Calculated properties

| Compound | Symmetry | expt. | Theory | Remark | Result |
|---|---|---|---|---|---|
| AlSi3 | Imma, #74 | - | r2SCAN | - | magnetic moment 0.00 μB per atom |
| BiPtTiO6 | P212121, #19 | - | HSE06+D3 | - | calculated band gap 1.15 eV |
| AgBr | P-421m | - | r2SCAN | - | magnetic moment 0.00 μB per atom |
| LaSbSe | C2/m, #12 | - | r2SCAN+rVV10 | - | magnetic moment 0.00 μB per atom |
| YIn3N4 | Pmn21 | - | r2SCAN | - | density 6.59 g/cm³; energy above competing phases 33 meV/atom; cohesive energy 4.34 eV/atom; states at Fermi level 0.01 per eV per atom |
| Hf2S5 | Pmma | - | r2SCAN+rVV10 | - | volume 21.6 Å³ per atom |
| InSn3Sb | C2/m, #12 | - | r2SCAN+rVV10 | - | density 5.62 g/cm³; cohesive energy 3.20 eV/atom; states at Fermi level 0.008 per eV per atom |
| Bi2Se3 | Pnnm | Bi2Se3 (R-3m): Young's modulus = 70 GPa (film, on c-plane sapphire, approximate, Berkovich nanoindentation) | r2SCAN+rVV10 | - | shear modulus 15 GPa; Young's modulus 38 GPa |
| AgCuRhTiO4 | P2/m, #10 | - | r2SCAN+U | - | density 6.13 g/cm³; energy above competing phases 163 meV/atom; states at Fermi level 0.19 per eV per atom |
| Na2SrTi3Se6 | C2/m, #12 | - | revTPSS | the magnetic order is undecided | magnetic moment 0.08 μB per atom |
| CuCoSe2 | Cm, #8 | - | r2SCAN | - | bulk modulus 69 GPa |
| BiMnRhSe4 | C2/m, #12 | - | r2SCAN+rVV10 | - | magnetic moment 0.00 μB per atom |